Computed values

When the reaction Al(acac)(CH3)2* → Al(acac)(CH3)* + CH3* on Al/Ir-terminated IrAl(110) (acac: acetylacetonate) is calculated with RPBE//rev-vdW-DF2 (remark: this method puts whole depositions too far uphill; a bond is so stretched that an adsorbate may be little more than its pieces), the surface reaction energy ΔE, each adsorbate in its own cell is -0.76 eV.
When Cl-covered Ag(100) at a coverage of 12.0 Cl atoms/nm², starting from the clean surface (1.33 nm² cell) is calculated with r2SCAN+rVV10 (remark: a rebuilt layer, which a real surface needn't reach), the broken back-bond count per simulation cell is 50.
We ran rev-vdW-DF2 on a sliding α-In2Se3 vdW bilayer (inner cation planes fourfold coordinated, initial stacking AcBbA BcCaB, final stacking AcBbA CaAbC) (at +1% biaxial strain, sites lettered from the bottom, anions in capitals) (remark: not checked against measurements; a layer's own planes slip at some shifts, so it may keep its form only by symmetry; sensitive to the choice of valence shells; a change to the β form may be easier than sliding) and found that its barrier to relative in-plane translation of the layers is 21.85 meV per unit cell and its areal sliding energy barrier is 1.503 meV/Å^2.
We ran ωB97M-V//ωB97X-D3(BJ) on the gas-phase dissociation SnH2Br⁺ → SnHBr⁺ + H (remark: not checked against measurements) and found that its ΔE of dissociation at 0 K is 2.83 eV.